Simulation summary

At the PBE level, CsCl-type AlSc shows a density of electronic states g(E) within roughly 0.2 eV on either side of the Fermi level of 0.419 states/eV per atom and a mean magnitude of the group velocity on the Fermi surface of 4.526 10⁵ m/s.
At the r2SCAN level, trigonal ordered TiS1.5Se0.5 (No. 156) (fixed Mo2S3Se cell) shows a density of electronic states g(E) within roughly 0.2 eV on either side of the Fermi level of 0.269 states/eV per atom.
At the WC level, trigonal SnMnN2 (No. 156) shows a density of electronic states g(E) within roughly 0.2 eV on either side of the Fermi level of 0.428 states/eV per atom, a mean magnitude of the group velocity on the Fermi surface of 3.285 10⁵ m/s, a spin polarization P close to the Fermi level of -19.23 % and a maximum atom-resolved spin moment of 2.155 μ_B.
According to vdW-DF-C09, orthorhombic Al4TaTi (No. 38) (-3% uniaxial deformation along [010]) has a density of electronic states g(E) within roughly 0.2 eV on either side of the Fermi level of 0.425 states/eV per atom.